First-principles data

Task: estimate the PBEsol on HSE06 geometries result for a native carbon interstitial in 3C-SiC (F-43m) (3C polytype, charge 0, spin 1, about D2d symmetry, nucleus: C with 1 C at 1.37 Å and 2 Si at 1.78 Å, part of the defect and with the most spin, mean of 2 alike) (remark: not a gapped ground state in this method).
Answer: isotropic ¹³C hyperfine coupling a 12.4 MHz, axial ¹³C hyperfine coupling b (A∥ = a + 2b) 20.9 MHz and net spin on the atom (in its Voronoi cell) 0.543 electrons

Task: estimate the HSE06 hybrid DFT result for a substitutional chlorine atom in C (Fd-3m) (charge +1, spin 1, about C2v symmetry, nucleus: C with 3 C at 1.48 Å and 1 Cl at 2.03 Å, with the most spin, mean of 2 alike).
Answer: isotropic ¹³C hyperfine coupling a 62.8 MHz, axial ¹³C hyperfine coupling b (A∥ = a + 2b) 38.5 MHz, net spin on the atom (in its Voronoi cell) 0.613 electrons, net s spin on the atom (in its PAW sphere) 0.031 electrons and net p spin on the atom (in its PAW sphere) 0.412 electrons